DFT results

| Compound | Space group | Functional | Remark | Magnetic moment [Bohr magnetons per atom] | experiment |
|---|---|---|---|---|---|
| SrMn2F6 | Pnma | r2SCAN+U | - | 0.00 | - |
| TlAg7Zn16B8O32 | I-42m | r2SCANh | - | 0.00 | - |
| FeGa2O4 | Imma | r2SCAN+U | - | 0.00 | - |
| γ′-Ni3Al | Pm-3m | r2SCAN+rVV10 | - | 0.22 | saturation moment per atom = 0.0563 μB (magnetization measurement) |
| RbNdS2 | R-3m | r2SCAN+rVV10 | 4f moments left out | 0.00 | - |
| CaTm2Se4 | P2/m | HSE06 | 4f moments left out | 0.00 | - |
| MnGe2Se4 | R-3m | r2SCAN+rVV10 | - | 0.00 | - |
| Ba3Sn2O7 | I4/mmm | r2SCAN+rVV10 | - | 0.00 | - |
| anti-bixbyite Zn3N2 | - | r2SCAN | - | 0.00 | - |
| TaMoO5 | C2/c | r2SCAN+U | the magnetic order is undecided | 0.14 | - |
| Sn2Sb2Te4S | P-3m1 | r2SCAN | - | 0.00 | - |
| Nb5Si3N | P6_3/mcm | r2SCAN | - | 0.00 | - |
| NiRu11O48 | P1 | r2SCAN+rVV10 | the magnetic order is undecided | 0.03 | - |
| InV3O9 | C2/c | r2SCAN+U | - | 0.00 | - |
| Ga4SnSb2Se | I-42m | r2SCAN | - | 0.00 | - |
| VPt8 | I4/mmm | r2SCAN+rVV10 | the magnetic order is undecided | 0.01 | - |